DFT results

crystal	symmetry	system	functional	remark	calculated direct gap Eg,dir [eV]
cubic Cs2PbF6	Fm-3m	using the Cs2SnF6 cell parameters	DFT-HSE06	-	5.828
hexagonal GaB2As3	P63mc	under biaxial strain of +1% in the (0001) plane	TM	doubtful: the gap is so narrow that the bands may be crossed or inverted	0.229